Calculated properties

crystal & system & functional & remark & per-cell infrared absorption intensity for light polarized normal to the surface [km/mol] \\
\hline
hydroxylated (101) face of α-cristobalite SiO2 with 4.9 OH nm⁻² present as single silanols & band of the O-H stretch of hydrogen-bonded OH bonded to Si (the lower in wavenumber of 2 such; one mode per cell) at the reacting site after the step O-H* + SiMe3(NEt2) → O-SiMe2(NEt2)* + CH4, slab model with a cell area of 1.6 nm² & DFT-PBEsol & not checked against measurements; the product may have lower forms & 1400 \\